double perovskite Sr2NdTaO6 | r2SCAN | ρ: 6.70 g/cm³ | energy above the convex hull of competing phases: -7 meV atom⁻¹
Na2BeF4 (sodium fluoroberyllate) [No. 148] | r2SCAN+rVV10 | ρ: 2.50 g/cm³ | energy above the convex hull of competing phases: 35 meV atom⁻¹ | cohesive energy per atom: 4.62 eV/atom [experiment: Na2BeF4 (orthorhombic, Pnma): density = 2.47 g/cm³ (298 K)]
CaBeF4 (calcium fluoroberyllate) [No. 88] | r2SCAN | ρ: 3.20 g/cm³ | cohesive energy per atom: 5.46 eV/atom
Ba2BiSbI2 [No. 115] | r2SCAN+rVV10 | ρ: 6.29 g/cm³ | cohesive energy per atom: 3.63 eV/atom | Fermi-level density of states: 0.09 per eV per atom
BaP3 [No. 12] | r2SCAN+rVV10 | ρ: 3.89 g/cm³ | energy above the convex hull of competing phases: -41 meV atom⁻¹ | cohesive energy per atom: 4.07 eV/atom
Cs2KSbS4 [No. 121] | r2SCAN+rVV10 | ρ: 3.43 g/cm³ | cohesive energy per atom: 3.28 eV/atom
KVMoO6 [No. 8] | r2SCAN+rVV10 | ρ: 3.66 g/cm³ | cohesive energy per atom: 5.58 eV/atom
Re2H [No. 164] | r2SCAN | ρ: 19.96 g/cm³ | energy above the convex hull of competing phases: 17 meV atom⁻¹ | cohesive energy per atom: 5.79 eV/atom | Fermi-level density of states: 0.37 per eV per atom